Ba7Nb4MoO20 (P3m1), (0001) surface by r2SCAN+rVV10 (remark: may be polar) => surface energy γ 1.06 J m-2
UCa3O6 (R-3) by the Bethe-Salpeter equation (on r2SCAN's bands) => Bethe-Salpeter binding energy Eb of the first singlet exciton 1.862 eV, energy of the lowest singlet exciton relative to the lowest triplet 493.4 meV, oscillator strength of the first bright exciton along its strongest polarization direction 0.2 per nm³, first bright exciton's total oscillator strength 0.12 per nm³, energy spacing from the lowest singlet exciton (S1) to the first nondark one 1149 meV, E(first bright exciton) − E(S1) 1283 meV
W4Ca7O19 (C2/m) by r2SCANh => calculated energy band gap 3.94 eV
V2Mn3O8 (Cmce) by r2SCAN meta-GGA => ρ 4.33 g cm⁻³, signed distance to the hull of all other phases (positive above) -13 meV/atom, cohesive energy per atom 5.58 eV atom⁻¹
W3Ba2O10 (C2/m) by r2SCAN meta-GGA (remark: without scattering by electrons) => lattice thermal conductivity along the a axis at 300 K from the Boltzmann transport equation with r2SCAN 2.57 W/mK, κL along b at 300 K (r2SCAN, phonon BTE) 2.22 W/mK, c-axis lattice thermal conductivity at 300 K from the Boltzmann transport equation with r2SCAN 2.15 W/mK, average lattice thermal conductivity κL at 300 K without isotope scattering (Boltzmann transport equation, r2SCAN) 2.31 W/mK, maximum directional lattice thermal conductivity at 300 K from the Boltzmann transport equation with r2SCAN 2.58 W/mK
RaCa3Ti4O12 (P4/mmm) by r2SCANh => calculated fundamental gap including spin–orbit effects 2.93 eV, ρ 5.13 g cm⁻³, signed distance to the hull of all other phases (positive above) 62 meV/atom
ZnO2 (Pa-3) by r2SCAN meta-GGA => maximum directional lattice thermal conductivity at 300 K from the Boltzmann transport equation with r2SCAN 12.86 W/mK
ordered SiSe0.5S0.5 (10-3) surface (P21/m) by r2SCAN+rVV10 => surface energy γ 0.53 J m-2
MgZr4N5 (I4/m) by G₀W₀@r2SCAN => inelastic lifetime τ of 2 eV electrons in the G0W0 approximation 7.1 fs, electron inelastic mean free path λ at 2 eV in the G0W0 approximation 4.5 nm, electron inelastic mean free path λ at 5 eV in the G0W0 approximation 1.2 nm, G0W0 quasiparticle lifetime of holes 2 eV below the Fermi level 5.0 fs, hot-hole inelastic mean free path λh at 2 eV from one-shot GW 3.74 nm
MoN2 (P-6m2), (0001) surface by r2SCAN meta-GGA => surface energy γ 2.05 J m-2
CoBaO2 (P3121) by r2SCAN+U => calculated min. direct gap 1.91 eV, calculated fundamental gap including spin–orbit effects 1.91 eV
Tc2NbTi (Fm-3m) by r2SCAN meta-GGA => magnetic moment 0.00 μB/atom